DFT results

Q: What does r2SCAN meta-GGA give for Cd$_2$FeSbO$_6$ (P2$_1$/c)?
A: The net magnetization is 0.00 μB per atom.

Q: What does r2SCAN meta-GGA give for spinel ZnAl$_2$Se$_4$?
A: The net magnetization is 0.00 μB per atom.

Task: estimate the r2SCAN meta-GGA result for InAsTe$_3$ (R3m).
Answer: net magnetization 0.00 μB per atom

Task: estimate the HSE06 hybrid DFT result for SiTeS (Pbam).
Answer: net magnetization 0.00 μB per atom

Q: What does r2SCAN meta-GGA give for CaCdZn2O4 (I-42m)?
A: The net magnetization is 0.00 μB per atom.

Task: estimate the r2SCAN meta-GGA result for Hf6N (P-31m).
Answer: net magnetization 0.00 μB per atom

Q: What does r2SCAN meta-GGA give for TiCo$_4$Ga$_3$ (R-3m)?
A: The net magnetization is 0.00 μB per atom.

Task: estimate the r²SCAN+rVV10 result for PdAg2 (P4/mmm).
Answer: net magnetization 0.00 μB per atom

Q: What does HSE06 hybrid DFT give for wurtzite ZnS (P63mc)?
A: The net magnetization is 0.00 μB per atom.

Q: What does r2SCAN meta-GGA give for YHfPt$_6$ (P4/mmm)?
A: The net magnetization is 0.00 μB per atom.

Q: What does r²SCAN+U give for Ag$_2$CdO$_4$ (I4$_1$/a)?
A: The net magnetization is 0.00 μB per atom.

Task: estimate the r2SCAN meta-GGA result for FeAs$_2$S$_4$ (Pnma).
Answer: net magnetization 0.00 μB per atom

Task: estimate the r2SCAN meta-GGA result for BaSr2O3 (P-3m1).
Answer: net magnetization 0.00 μB per atom

Q: What does r2SCAN meta-GGA give for YTi$_4$N$_6$ (Cmcm)?
A: The net magnetization is 0.00 μB per atom.

Task: estimate the r2SCAN meta-GGA result for Pr2BiO2 (I4/mmm) (remark: 4f moments left out).
Answer: net magnetization 0.00 μB per atom

Task: estimate the r2SCAN meta-GGA result for LiSmMo2O8 (P2/c) (remark: 4f moments left out).
Answer: net magnetization 0.00 μB per atom

Task: estimate the r²SCAN+rVV10 result for BaZr4Te8 (R-3m).
Answer: net magnetization 0.00 μB per atom

Task: estimate the r²SCAN+rVV10 result for pyrochlore Mn$_2$In$_2$O$_7$.
Answer: net magnetization 0.55 μB per atom

Q: What does r2SCAN meta-GGA give for L12 MnPt$_3$?
A: The net magnetization is 1.14 μB per atom.
Experiment gives MnPt3 (Pm-3m) a saturation moment per atom of 1.03 μB (Cu3Au type, 77 K).

Q: What does r²SCAN+rVV10 give for Bi$_2$In$_2$Se$_5$ (P3m1)?
A: The net magnetization is 0.00 μB per atom.

Task: estimate the HSE06 hybrid DFT result for Cu2ZnSnS4 (I-42m).
Answer: net magnetization 0.00 μB per atom

Task: estimate the r2SCAN meta-GGA result for Fe$_4$Zn$_5$ (I4/mmm).
Answer: net magnetization 1.18 μB per atom

Task: estimate the r²SCAN+rVV10 result for Fe2Zn (I4/mmm).
Answer: net magnetization 1.70 μB per atom

Q: What does r2SCAN meta-GGA give for MgTiIn$_2$ (P4/mmm)?
A: The net magnetization is 0.00 μB per atom.